zincblende GaAs [F-43m], tin-for-gallium substitution complexed with the gallium vacancy, charge -1, spin 1/2, about C1 symmetry, nucleus: As with 4 Ga at 2.45 to 2.48 Å, 4.09 Å from the atom with the most spin by HSE (remark: probably depends on the cell's size; sensitive to the k-mesh) -> quadrupole coupling constant e²qQ/h of ⁷⁵As 14.6 MHz, electric field gradient asymmetry parameter 0.40, net unpaired spin inside the atomic Voronoi polyhedron 0.045 electrons, l = 0 projected spin population in the atom's PAW sphere 0.001 electrons, p contribution to the site's PAW-sphere spin magnetisation 0.027 electrons
a-InGaZnO (In:Ga:Zn = 5:1:6), In atom (with a share of the trapped electrons; neighbours O at 2.10, 2.10 and 2.19 Å; nearest metal In at 3.02 Å; 1.81 Å from the defect) at an O vacancy (charge 0; the missing O was bonded to 2 In and 2 Zn; nearest metals In at 1.8 Å, In at 1.9 Å, Zn at 2.0 Å, Zn at 2.6 Å and Ga at 3.7 Å) by r²SCAN (remark: such values missed their lab check, which had only other elements; a learned potential made the glass) -> quadrupole coupling constant C_Q of ¹¹⁵In -279 MHz, quadrupolar asymmetry parameter η<sub>Q</sub> 0.45